Computed values

Q: What does r²SCAN with half a core hole give for an O atom (of a hydroxyl; neighbours Ga at 1.87 Å (which has 4 O), Zn at 2.10 Å (5 O); H at 0.985 Å; 0.98 Å from the defect) at interstitial H (charge +1; as a hydroxyl; nearest metals Ga at 2.4 Å, Ga at 2.8 Å, Ga at 2.8 Å, Zn at 2.8 Å and Ga at 2.9 Å) in amorphous In-Ga-Zn-O (In:Ga:Zn = 1:2:1) (broadening = 1 eV, energy calibrated to expt. ZnO peak) (remark: such values missed their lab check; a learned potential made the glass; includes a lasting rearrangement of the glass)?
A: The X-ray absorption onset E_onset at the O K edge (0.25 Mb criterion) is 533.88 eV, the O K-edge XAS centroid (528–548 eV) is 540.25 eV, the O K-edge XAS peak position (1st of 2 peaks) is 536.7 eV and the absorption peak position E_peak at the O K edge (peak 2 of 2) is 539.9 eV.

Task: estimate the r²SCAN with a full core hole result for an O atom (neighbours Ga at 1.85 Å (which has 4 O), Ga at 1.93 Å (5 O), Ga at 1.96 Å (5 O)) in amorphous In-Ga-O with In:Ga = 1:5 (defect-free quenched configuration #1, spectral broadening 1 eV, measured ZnO peak used as the energy calibration standard) (remark: such values missed their lab check; a learned potential made the glass).
Answer: X-ray absorption onset E_onset at the O K edge (0.25 Mb criterion) 532.66 eV, O K-edge XAS centroid (528–548 eV) 539.12 eV, O K-edge XAS peak position (1st of 3 peaks) 534.2 eV, absorption peak position E_peak at the O K edge (peak 2 of 3) 541.6 eV and energy position of peak 3 of 3 in the O K-edge absorption spectrum 544.4 eV

Q: What does r²SCAN with half a core hole give for an O atom (neighbours In at 2.06 Å (which has 4 O), In at 2.10 Å (5 O), In at 2.21 Å (6 O); 2.65 Å from the defect) at an O vacancy (charge +2; the missing O was bonded to 3 In; nearest metals In at 2.1 Å, In at 2.2 Å, In at 2.5 Å, In at 3.4 Å and In at 3.8 Å) in amorphous In2O3 (1 eV broadening, energy scale calibrated to ZnO's measured peak) (remark: such values missed their lab check; a learned potential made the glass)?
A: The X-ray absorption onset E_onset at the O K edge (0.25 Mb criterion) is 530.46 eV, the O K-edge XAS centroid (528–548 eV) is 537.98 eV, the O K-edge XAS peak position (1st of 2 peaks) is 534.0 eV and the absorption peak position E_peak at the O K edge (peak 2 of 2) is 540.6 eV.

Task: estimate the LAK with a full core hole on r²SCAN geometries result for an O atom (neighbours Ga at 1.82 Å (which has 4 O), Ga at 1.85 Å (4 O), In at 2.15 Å (5 O); 3.75 Å from the defect) at an O vacancy (charge +2; the missing O was bonded to 1 In, 1 Ga and 2 Zn; nearest metals Zn at 1.9 Å, Ga at 2.2 Å, In at 2.6 Å, Zn at 2.7 Å and Zn at 3.0 Å) in low-density amorphous InGaZnO4 (4.75 g/cm³) (broadening = 1 eV, energy calibrated to expt. ZnO peak) (remark: such values missed their lab check; a learned potential made the glass; includes a lasting rearrangement of the glass).
Answer: X-ray absorption onset E_onset at the O K edge (0.25 Mb criterion) 532.16 eV, O K-edge XAS centroid (528–548 eV) 538.98 eV, O K-edge XAS peak position (1st of 5 peaks) 535.1 eV, absorption peak position E_peak at the O K edge (peak 2 of 5) 536.8 eV, energy position of peak 3 of 5 in the O K-edge absorption spectrum 542.9 eV and energy position of peak 4 of 5 in the O K-edge X-ray absorption near-edge structure 545.2 eV

Task: estimate the LAK with a full core hole on r²SCAN geometries result for an O atom (neighbours In at 2.07 Å (which has 5 O), In at 2.12 Å (6 O), In at 2.14 Å (6 O)) in amorphous In-Ga-Zn-O (In:Ga:Zn = 10:1:1) (defect-free quenched configuration #7, spectral broadening 1 eV, measured ZnO peak used as the energy calibration standard) (remark: such values missed their lab check; a learned potential made the glass).
Answer: X-ray absorption onset E_onset at the O K edge (0.25 Mb criterion) 531.20 eV, O K-edge XAS centroid (528–548 eV) 538.27 eV, O K-edge XAS peak position (1st of 5 peaks) 533.8 eV, absorption peak position E_peak at the O K edge (peak 2 of 5) 535.9 eV, energy position of peak 3 of 5 in the O K-edge absorption spectrum 538.2 eV and energy position of peak 4 of 5 in the O K-edge X-ray absorption near-edge structure 541.1 eV

Task: estimate the r²SCAN with a full core hole result for an O atom (neighbours Zn at 1.87 Å (which has 3 O), Zn at 2.02 Å (4 O), Zn at 2.08 Å (4 O), In at 2.26 Å (5 O); 1.49 Å from the defect) at an O vacancy (charge +2; the missing O was bonded to 1 In and 3 Zn; nearest metals Zn at 2.1 Å, Zn at 2.1 Å, In at 2.5 Å, Zn at 2.8 Å and In at 3.3 Å) in amorphous In-Zn-O with In:Zn = 1:3 (broadening = 1 eV, energy calibrated to expt. ZnO peak) (remark: such values missed their lab check; a learned potential made the glass).
Answer: X-ray absorption onset E_onset at the O K edge (0.25 Mb criterion) 532.10 eV, O K-edge XAS centroid (528–548 eV) 538.47 eV, O K-edge XAS peak position (1st of 4 peaks) 533.7 eV, absorption peak position E_peak at the O K edge (peak 2 of 4) 536.3 eV, energy position of peak 3 of 4 in the O K-edge absorption spectrum 540.5 eV and energy position of peak 4 of 4 in the O K-edge X-ray absorption near-edge structure 544.2 eV

Q: What does LAK with a full core hole on r²SCAN geometries give for an O atom (of a hydroxyl; neighbours In at 2.23 Å (which has 6 O), In at 2.26 Å (5 O), In at 2.28 Å (5 O); H at 0.984 Å; 0.98 Å from the defect) at interstitial H (charge +1; as a hydroxyl; nearest metals In at 2.4 Å, In at 2.6 Å, Zn at 2.8 Å, In at 2.8 Å and In at 2.8 Å) in amorphous In-Zn-O with In:Zn = 5:1 (broadening = 1 eV, energy calibrated to expt. ZnO peak) (remark: such values missed their lab check; a learned potential made the glass)?
A: The X-ray absorption onset E_onset at the O K edge (0.25 Mb criterion) is 533.58 eV, the O K-edge XAS centroid (528–548 eV) is 539.23 eV, the O K-edge XAS peak position (1st of 2 peaks) is 536.2 eV and the absorption peak position E_peak at the O K edge (peak 2 of 2) is 540.5 eV.

Task: estimate the LAK with a full core hole on r²SCAN geometries result for the mean spectrum of 64 random O atoms in amorphous In-Ga-Zn-O (In:Ga:Zn = 1:3:2) (defect-free, 1 eV broadening, energy axis calibrated against the measured ZnO peak) (remark: such values missed their lab check; a learned potential made the glass).
Answer: X-ray absorption onset E_onset at the O K edge (0.25 Mb criterion) 532.26 eV, O K-edge XAS centroid (528–548 eV) 538.65 eV and O K-edge absorption peak energy (single peak) 534.7 eV

Task: estimate the LAK with a full core hole on r²SCAN geometries result for an O atom (neighbours Zn at 1.91 Å (which has 4 O), Zn at 1.94 Å (4 O), Zn at 1.95 Å (4 O), Zn at 2.11 Å (4 O)) in amorphous In-Zn-O with In:Zn = 1:5 (defect-free quenched configuration #4, spectral broadening 1 eV, measured ZnO peak used as the energy calibration standard) (remark: such values missed their lab check; a learned potential made the glass).
Answer: X-ray absorption onset E_onset at the O K edge (0.25 Mb criterion) 531.93 eV, O K-edge XAS centroid (528–548 eV) 538.49 eV and O K-edge absorption peak energy (single peak) 537.4 eV

Task: estimate the LAK with a full core hole on r²SCAN geometries result for an O atom (neighbours Ga at 1.90 Å (which has 4 O), Ga at 1.91 Å (4 O), Ga at 1.93 Å (4 O); 2.78 Å from the defect) at an O vacancy (charge 0; the missing O was bonded to 2 Ga and 1 Zn; nearest metals Ga at 1.7 Å, Zn at 1.7 Å, Ga at 2.4 Å, Ga at 3.2 Å and Ga at 3.5 Å) in amorphous Ga-Zn-O with Ga:Zn = 2:1 (broadening = 1 eV, energy calibrated to expt. ZnO peak) (remark: such values missed their lab check; a learned potential made the glass).
Answer: X-ray absorption onset E_onset at the O K edge (0.25 Mb criterion) 532.82 eV, O K-edge XAS centroid (528–548 eV) 538.40 eV and O K-edge absorption peak energy (single peak) 534.3 eV

Q: What does r²SCAN with half a core hole give for an O atom (neighbours Ga at 1.82 Å (which has 4 O), Ga at 1.83 Å (4 O), Zn at 1.96 Å (4 O)) in amorphous Ga-Zn-O with Ga:Zn = 1:1 (defect-free quenched configuration #3, spectral broadening 1 eV, measured ZnO peak used as the energy calibration standard) (remark: such values missed their lab check; a learned potential made the glass)?
A: The X-ray absorption onset E_onset at the O K edge (0.25 Mb criterion) is 532.99 eV, the O K-edge XAS centroid (528–548 eV) is 539.20 eV, the O K-edge XAS peak position (1st of 2 peaks) is 536.5 eV and the absorption peak position E_peak at the O K edge (peak 2 of 2) is 538.4 eV.

Q: What does r²SCAN with half a core hole give for an O atom (neighbours Zn at 1.83 Å (which has 3 O), Zn at 1.89 Å (5 O), Zn at 1.94 Å (4 O); 3.22 Å from the defect) at an O vacancy (charge +2; the missing O was bonded to 4 Zn; nearest metals Zn at 2.3 Å, Zn at 2.7 Å, Zn at 2.8 Å, Zn at 3.4 Å and Zn at 3.7 Å) in amorphous Ga-Zn-O with Ga:Zn = 1:5 (broadening = 1 eV, energy calibrated to expt. ZnO peak) (remark: such values missed their lab check; a learned potential made the glass)?
A: The X-ray absorption onset E_onset at the O K edge (0.25 Mb criterion) is 531.09 eV, the O K-edge XAS centroid (528–548 eV) is 538.73 eV, the O K-edge XAS peak position (1st of 4 peaks) is 532.8 eV, the absorption peak position E_peak at the O K edge (peak 2 of 4) is 536.3 eV, the energy position of peak 3 of 4 in the O K-edge absorption spectrum is 541.8 eV and the energy position of peak 4 of 4 in the O K-edge X-ray absorption near-edge structure is 544.5 eV.

Q: What does r²SCAN with half a core hole give for an O atom (neighbours Ga at 1.86 Å (which has 4 O), In at 2.05 Å (5 O), In at 2.16 Å (5 O)) in amorphous In-Ga-Zn-O (In:Ga:Zn = 1:4:1) (defect-free quenched configuration #7, spectral broadening 1 eV, measured ZnO peak used as the energy calibration standard) (remark: such values missed their lab check; a learned potential made the glass)?
A: The X-ray absorption onset E_onset at the O K edge (0.25 Mb criterion) is 531.73 eV, the O K-edge XAS centroid (528–548 eV) is 538.75 eV, the O K-edge XAS peak position (1st of 4 peaks) is 532.9 eV, the absorption peak position E_peak at the O K edge (peak 2 of 4) is 535.1 eV, the energy position of peak 3 of 4 in the O K-edge absorption spectrum is 536.7 eV and the energy position of peak 4 of 4 in the O K-edge X-ray absorption near-edge structure is 546.6 eV.

Q: What does r²SCAN with a full core hole give for an O atom (neighbours Ga at 1.83 Å (which has 4 O), Ga at 1.85 Å (4 O), Ga at 1.85 Å (4 O)) in amorphous Ga2O3 (defect-free quenched configuration #8, spectral broadening 1 eV, measured ZnO peak used as the energy calibration standard) (remark: such values missed their lab check; a learned potential made the glass)?
A: The X-ray absorption onset E_onset at the O K edge (0.25 Mb criterion) is 533.55 eV, the O K-edge XAS centroid (528–548 eV) is 539.07 eV, the O K-edge XAS peak position (1st of 2 peaks) is 535.2 eV and the absorption peak position E_peak at the O K edge (peak 2 of 2) is 537.5 eV.

Task: estimate the r²SCAN with half a core hole result for an O atom (neighbours Ga at 1.95 Å (which has 6 O), In at 2.00 Å (4 O), In at 2.08 Å (5 O)) in amorphous In-Ga-O with In:Ga = 3:1 (defect-free quenched configuration #5, spectral broadening 1 eV, measured ZnO peak used as the energy calibration standard) (remark: such values missed their lab check; a learned potential made the glass).
Answer: X-ray absorption onset E_onset at the O K edge (0.25 Mb criterion) 531.17 eV, O K-edge XAS centroid (528–548 eV) 538.77 eV, O K-edge XAS peak position (1st of 5 peaks) 532.6 eV, absorption peak position E_peak at the O K edge (peak 2 of 5) 535.2 eV, energy position of peak 3 of 5 in the O K-edge absorption spectrum 538.2 eV and energy position of peak 4 of 5 in the O K-edge X-ray absorption near-edge structure 540.4 eV

Task: estimate the LAK with a full core hole on r²SCAN geometries result for an O atom (neighbours In at 2.13 Å (which has 6 O), In at 2.17 Å (5 O), In at 2.27 Å (6 O), In at 2.27 Å (6 O)) in amorphous In-Zn oxide (In:Zn = 1:2) (defect-free, quenched sample 3, 1 eV broadening, energy scale calibrated to ZnO's measured peak) (remark: such values missed their lab check; a learned potential made the glass).
Answer: X-ray absorption onset E_onset at the O K edge (0.25 Mb criterion) 531.34 eV, O K-edge XAS centroid (528–548 eV) 538.26 eV, O K-edge XAS peak position (1st of 3 peaks) 533.1 eV, absorption peak position E_peak at the O K edge (peak 2 of 3) 538.4 eV and energy position of peak 3 of 3 in the O K-edge absorption spectrum 543.4 eV

Q: What does LAK with a full core hole on r²SCAN geometries give for an O atom (neighbours Ga at 1.83 Å (which has 4 O), Ga at 1.90 Å (3 O), Zn at 1.99 Å (4 O); 3.01 Å from the defect) at an O vacancy (charge 0; the missing O was bonded to 2 Ga and 1 Zn; nearest metals Ga at 1.6 Å, Ga at 1.8 Å, Zn at 2.5 Å, Ga at 3.0 Å and Ga at 3.3 Å) in amorphous Ga-Zn-O with Ga:Zn = 5:1 (broadening = 1 eV, energy calibrated to expt. ZnO peak) (remark: such values missed their lab check; a learned potential made the glass)?
A: The X-ray absorption onset E_onset at the O K edge (0.25 Mb criterion) is 531.84 eV, the O K-edge XAS centroid (528–548 eV) is 538.84 eV, the O K-edge XAS peak position (1st of 3 peaks) is 534.7 eV, the absorption peak position E_peak at the O K edge (peak 2 of 3) is 540.6 eV and the energy position of peak 3 of 3 in the O K-edge absorption spectrum is 544.4 eV.

Q: What does LAK with a full core hole on r²SCAN geometries give for an O atom (neighbours Ga at 1.88 Å (which has 4 O), In at 2.09 Å (6 O), In at 2.28 Å (5 O)) in amorphous In-Ga-Zn-O (In:Ga:Zn = 3:2:1) (defect-free quenched configuration #5, spectral broadening 1 eV, measured ZnO peak used as the energy calibration standard) (remark: such values missed their lab check; a learned potential made the glass)?
A: The X-ray absorption onset E_onset at the O K edge (0.25 Mb criterion) is 531.55 eV, the O K-edge XAS centroid (528–548 eV) is 538.02 eV, the O K-edge XAS peak position (1st of 2 peaks) is 533.5 eV and the absorption peak position E_peak at the O K edge (peak 2 of 2) is 536.7 eV.

Q: What does r²SCAN with a full core hole give for an O atom (neighbours Ga at 1.91 Å (which has 4 O), In at 2.11 Å (5 O), In at 2.17 Å (6 O), Ga at 2.19 Å (5 O)) in amorphous In-Ga-O with In:Ga = 2:1 (defect-free quenched configuration #1, spectral broadening 1 eV, measured ZnO peak used as the energy calibration standard) (remark: such values missed their lab check; a learned potential made the glass)?
A: The X-ray absorption onset E_onset at the O K edge (0.25 Mb criterion) is 532.04 eV, the O K-edge XAS centroid (528–548 eV) is 538.74 eV, the O K-edge XAS peak position (1st of 3 peaks) is 533.7 eV, the absorption peak position E_peak at the O K edge (peak 2 of 3) is 539.0 eV and the energy position of peak 3 of 3 in the O K-edge absorption spectrum is 545.0 eV.

Q: What does r²SCAN with half a core hole give for an O atom (neighbours Zn at 2.05 Å (which has 4 O), In at 2.05 Å (5 O), Zn at 2.07 Å (4 O), In at 2.28 Å (5 O); 2.5 Å from the defect) at an O vacancy (charge +2; the missing O was bonded to 1 In and 3 Zn; nearest metals Zn at 2.0 Å, Zn at 2.0 Å, Zn at 2.3 Å, In at 2.7 Å and In at 3.3 Å) in amorphous In-Zn-O with In:Zn = 2:1 (broadening = 1 eV, energy calibrated to expt. ZnO peak) (remark: such values missed their lab check; a learned potential made the glass)?
A: The X-ray absorption onset E_onset at the O K edge (0.25 Mb criterion) is 531.05 eV, the O K-edge XAS centroid (528–548 eV) is 538.31 eV, the O K-edge XAS peak position (1st of 4 peaks) is 533.7 eV, the absorption peak position E_peak at the O K edge (peak 2 of 4) is 535.7 eV, the energy position of peak 3 of 4 in the O K-edge absorption spectrum is 537.1 eV and the energy position of peak 4 of 4 in the O K-edge X-ray absorption near-edge structure is 544.0 eV.

Task: estimate the r²SCAN with half a core hole result for an O atom (neighbours Ga at 1.84 Å (which has 4 O), In at 2.13 Å (5 O), In at 2.15 Å (5 O); 2.36 Å from the defect) at an O vacancy (charge 0; the missing O was bonded to 1 In, 1 Ga and 2 Zn; nearest metals Zn at 1.6 Å, Zn at 1.6 Å, In at 2.0 Å, Ga at 2.3 Å and Zn at 3.3 Å) in amorphous In-Ga-Zn-O (In:Ga:Zn = 2:1:3) (broadening = 1 eV, energy calibrated to expt. ZnO peak) (remark: such values missed their lab check; a learned potential made the glass).
Answer: X-ray absorption onset E_onset at the O K edge (0.25 Mb criterion) 531.71 eV, O K-edge XAS centroid (528–548 eV) 538.56 eV, O K-edge XAS peak position (1st of 4 peaks) 532.9 eV, absorption peak position E_peak at the O K edge (peak 2 of 4) 534.8 eV, energy position of peak 3 of 4 in the O K-edge absorption spectrum 537.2 eV and energy position of peak 4 of 4 in the O K-edge X-ray absorption near-edge structure 538.8 eV

Task: estimate the LAK with a full core hole on r²SCAN geometries result for an O atom (of a hydroxyl; neighbours Ga at 1.94 Å (which has 5 O), Ga at 2.03 Å (6 O), Zn at 2.10 Å (4 O); H at 0.973 Å; 0.97 Å from the defect) at interstitial H (charge +1; as a hydroxyl; nearest metals Ga at 2.5 Å, Zn at 2.6 Å, Zn at 2.7 Å, Ga at 2.8 Å and Zn at 3.0 Å) in amorphous Ga-Zn-O with Ga:Zn = 1:2 (broadening = 1 eV, energy calibrated to expt. ZnO peak) (remark: such values missed their lab check; a learned potential made the glass; includes a lasting rearrangement of the glass).
Answer: X-ray absorption onset E_onset at the O K edge (0.25 Mb criterion) 533.98 eV, O K-edge XAS centroid (528–548 eV) 539.95 eV, O K-edge XAS peak position (1st of 3 peaks) 536.2 eV, absorption peak position E_peak at the O K edge (peak 2 of 3) 541.1 eV and energy position of peak 3 of 3 in the O K-edge absorption spectrum 544.0 eV

Task: estimate the r²SCAN with a full core hole result for a hydroxyl's O at interstitial H (charge +1) in amorphous In-Ga-Zn-O (In:Ga:Zn = 2:2:1) (remark: such values missed their lab check; a learned potential made the glass; some sites include a lasting rearrangement of the glass).
Answer: mean O K-edge leading-edge position at 0.25 Mb for the 3 sites with 2 In and 1 Ga in the first coordination shell (1 eV broadening, calibrated to the experimental ZnO peak position) 533.84 eV, mean O K-edge leading-edge position at 0.25 Mb for the 4 sites with 2 In and 1 Zn in the first coordination shell (1 eV broadening, calibrated to the experimental ZnO peak position) 533.32 eV, site-averaged O K-edge XANES onset energy (4 sites with 3 In nearest neighbors, 0.25 Mb cross-section criterion, 1 eV broadening, energy scale aligned with the measured ZnO peak) 533.02 eV, mean O K-edge leading-edge position at 0.25 Mb for the 5 sites with 1 In and 1 Ga in the first coordination shell (1 eV broadening, calibrated to the experimental ZnO peak position) 533.51 eV, site-averaged O K-edge XANES onset energy (4 sites with 1 In, 1 Ga, and 1 Zn nearest neighbors, 0.25 Mb cross-section criterion, 1 eV broadening, energy scale aligned with the measured ZnO peak) 533.98 eV and mean O K-edge leading-edge position at 0.25 Mb for the 3 sites with 1 In and 1 Zn in the first coordination shell (1 eV broadening, calibrated to the experimental ZnO peak position) 533.15 eV

Task: estimate the r²SCAN with half a core hole result for the mean spectrum of 8 random O atoms in amorphous In-Ga-Zn-O (In:Ga:Zn = 3:1:2) (defect-free quenched configuration #6, spectral broadening 1 eV, measured ZnO peak used as the energy calibration standard) (remark: such values missed their lab check; a learned potential made the glass).
Answer: X-ray absorption onset E_onset at the O K edge (0.25 Mb criterion) 531.72 eV, O K-edge XAS centroid (528–548 eV) 538.67 eV and O K-edge absorption peak energy (single peak) 535.1 eV